compound  space group  theory  result
CaSc3Pt4  P4/mmm  r2SCAN  electric field gradient V$_{zz}$ at Pt 4.22 ×10²¹ V/m²; quadrupole asymmetry parameter for platinum 0.58
Hf$_2$WAu  P4/mmm  r2SCAN  electric field gradient V$_{zz}$ at Au -22.5 ×10²¹ V/m²; quadrupole asymmetry parameter for gold 0.00; unsigned quadrupole coupling constant (QCC) of Au 298 MHz; position of the highest-frequency peak in the gold NQR spectrum 149 MHz
LaIrP$_2$  R$\bar{3}$m  r2SCAN  electric field gradient V$_{zz}$ at Ir 7.36 ×10²¹ V/m²; quadrupole asymmetry parameter for iridium 0.00
WPdAu  P4/nmm  r2SCAN  electric field gradient V$_{zz}$ at Au 8.00 ×10²¹ V/m²; quadrupole asymmetry parameter for gold 0.00; unsigned quadrupole coupling constant (QCC) of Au 106 MHz; position of the highest-frequency peak in the gold NQR spectrum 52.9 MHz
NiIr$_2$Zn$_5$  I4/mmm  r2SCAN  electric field gradient V$_{zz}$ at Ir 8.36 ×10²¹ V/m²; quadrupole asymmetry parameter for iridium 0.02
C$_4$H$_{10}$HgS$_2$  C2/c  r2SCAN+rVV10  electric field gradient V$_{zz}$ at Hg -65.2 ×10²¹ V/m²; quadrupole asymmetry parameter for mercury 0.02; unsigned quadrupole coupling constant (QCC) of Hg 610 MHz; position of the highest-frequency peak in the mercury NQR spectrum 305 MHz
Hg$_2$Sb$_3$Cl  C2/c  r2SCAN+rVV10  electric field gradient V$_{zz}$ at Hg -54.2 ×10²¹ V/m²; quadrupole asymmetry parameter for mercury 0.27; unsigned quadrupole coupling constant (QCC) of Hg 507 MHz; position of the highest-frequency peak in the mercury NQR spectrum 257 MHz
CrNiPd4  C2/m  r2SCAN  electric field gradient V$_{zz}$ at Cr -1.42 ×10²¹ V/m²; quadrupole asymmetry parameter for chromium 0.82; unsigned quadrupole coupling constant (QCC) of Cr 5.15 MHz; position of the highest-frequency peak in the chromium NQR spectrum 2.85 MHz; electric field gradient V$_{zz}$ at Ni 2.69 ×10²¹ V/m²; quadrupole asymmetry parameter for nickel 0.62
La$_2$Y  Pnma  r2SCAN  electric field gradient V$_{zz}$ at Y 1.30 ×10²¹ V/m²; quadrupole asymmetry parameter for yttrium 0.79
Zr$_2$AuSb$_3$  P$\bar{4}$m2  r2SCAN  electric field gradient V$_{zz}$ at Au 20.5 ×10²¹ V/m²; quadrupole asymmetry parameter for gold 0.00
Ca$_5$Au$_2$Sn  I4/mcm  r2SCAN  electric field gradient V$_{zz}$ at Au -12.3 ×10²¹ V/m²; quadrupole asymmetry parameter for gold 0.22; unsigned quadrupole coupling constant (QCC) of Au 162 MHz; position of the highest-frequency peak in the gold NQR spectrum 81.8 MHz
OsSe$_2$Br$_{12}$  C2/m  r2SCAN+rVV10  electric field gradient V$_{zz}$ at Os -35.1 ×10²¹ V/m²; quadrupole asymmetry parameter for osmium 0.29; unsigned quadrupole coupling constant (QCC) of Os 729 MHz; position of the highest-frequency peak in the osmium NQR spectrum 369 MHz
Rb$_3$LiOsO$_4$  C2/c  r2SCAN  electric field gradient V$_{zz}$ at Os 27.9 ×10²¹ V/m²; quadrupole asymmetry parameter for osmium 0.30
BaCa$_2$Pt  Cmcm  r2SCAN  electric field gradient V$_{zz}$ at Pt -14.5 ×10²¹ V/m²; quadrupole asymmetry parameter for platinum 0.95
ScPtGaGe  C2/m  r2SCAN  electric field gradient V$_{zz}$ at Pt 9.73 ×10²¹ V/m²; quadrupole asymmetry parameter for platinum 0.36
K$_3$Ba$_3$IrO$_8$  R$\bar{3}$m  r2SCAN  electric field gradient V$_{zz}$ at Ir 1.90 ×10²¹ V/m²; quadrupole asymmetry parameter for iridium 0.00; unsigned quadrupole coupling constant (QCC) of Ir 37.5 MHz; position of the highest-frequency peak in the iridium NQR spectrum 18.8 MHz
Ti$_{11}$Ir$_4$Ga$_9$  Cmmm  r2SCAN  electric field gradient V$_{zz}$ at Ir 16.2 ×10²¹ V/m²; quadrupole asymmetry parameter for iridium 0.24; unsigned quadrupole coupling constant (QCC) of Ir 320 MHz; position of the highest-frequency peak in the iridium NQR spectrum 162 MHz
Ba2BiIrO6  P-1  r2SCAN  electric field gradient V$_{zz}$ at Ir -31.5 ×10²¹ V/m²; quadrupole asymmetry parameter for iridium 0.30; unsigned quadrupole coupling constant (QCC) of Ir 622 MHz; position of the highest-frequency peak in the iridium NQR spectrum 316 MHz
CaAg$_2$Au$_2$  I4/mmm  r2SCAN  electric field gradient V$_{zz}$ at Au -31.8 ×10²¹ V/m²; quadrupole asymmetry parameter for gold 0.00; unsigned quadrupole coupling constant (QCC) of Au 421 MHz; position of the highest-frequency peak in the gold NQR spectrum 211 MHz
YHf$_2$Pt$_2$  I4/mmm  r2SCAN  electric field gradient V$_{zz}$ at Hf 12.4 ×10²¹ V/m²; unsigned quadrupole coupling constant (QCC) of Hf 1009 MHz; position of the highest-frequency peak in the hafnium NQR spectrum 216 MHz
Rb$_4$Au$_2$SbP  Amm2  r2SCAN+rVV10  electric field gradient V$_{zz}$ at Au -54.3 ×10²¹ V/m²; quadrupole asymmetry parameter for gold 0.04; unsigned quadrupole coupling constant (QCC) of Au 718 MHz; position of the highest-frequency peak in the gold NQR spectrum 359 MHz
K$_3$NaOs$_2$O$_8$  P$\bar{3}$m1  r2SCAN  electric field gradient V$_{zz}$ at Os -4.72 ×10²¹ V/m²; quadrupole asymmetry parameter for osmium 0.01
LaPtAl$_6$  P4/mmm  r2SCAN  electric field gradient V$_{zz}$ at Pt 13.9 ×10²¹ V/m²; quadrupole asymmetry parameter for platinum 0.00
RhAuAl$_2$  Amm2  r2SCAN  electric field gradient V$_{zz}$ at Au 12.8 ×10²¹ V/m²; quadrupole asymmetry parameter for gold 0.78; unsigned quadrupole coupling constant (QCC) of Au 169 MHz; position of the highest-frequency peak in the gold NQR spectrum 92.9 MHz
K2HgSnSe4  I-42m  r2SCAN+rVV10  electric field gradient V$_{zz}$ at Hg -10.5 ×10²¹ V/m²; quadrupole asymmetry parameter for mercury 0.00
ScRh$_2$Pt  P4/mmm  r2SCAN  electric field gradient V$_{zz}$ at Pt -11.8 ×10²¹ V/m²; quadrupole asymmetry parameter for platinum 0.00
HgGaAlS4  I-4  r2SCAN  electric field gradient V$_{zz}$ at Hg 8.10 ×10²¹ V/m²; quadrupole asymmetry parameter for mercury 0.00; unsigned quadrupole coupling constant (QCC) of Hg 75.8 MHz; position of the highest-frequency peak in the mercury NQR spectrum 37.9 MHz
Hf$_5$Mn$_4$Ir  P4/mmm  r2SCAN  electric field gradient V$_{zz}$ at Ir -17.8 ×10²¹ V/m²; quadrupole asymmetry parameter for iridium 0.00; unsigned quadrupole coupling constant (QCC) of Ir 352 MHz; position of the highest-frequency peak in the iridium NQR spectrum 176 MHz
CaIrIn$_2$Ga$_2$  Pmma  r2SCAN  electric field gradient V$_{zz}$ at Ir 3.08 ×10²¹ V/m²; quadrupole asymmetry parameter for iridium 0.17
Sr$_2$IrAu$_3$Ge$_4$  P$\bar{4}$m2  r2SCAN  electric field gradient V$_{zz}$ at Ir -3.98 ×10²¹ V/m²; quadrupole asymmetry parameter for iridium 0.00
Hg$_3$AsS$_4$Cl  P6$_3$mc  r2SCAN  electric field gradient V$_{zz}$ at Hg 40.9 ×10²¹ V/m²; quadrupole asymmetry parameter for mercury 0.36; unsigned quadrupole coupling constant (QCC) of Hg 383 MHz; position of the highest-frequency peak in the mercury NQR spectrum 195 MHz
IrZnIn$_4$  I4/mcm  r2SCAN  electric field gradient V$_{zz}$ at Ir -2.05 ×10²¹ V/m²; quadrupole asymmetry parameter for iridium 0.00; unsigned quadrupole coupling constant (QCC) of Ir 40.5 MHz; position of the highest-frequency peak in the iridium NQR spectrum 20.3 MHz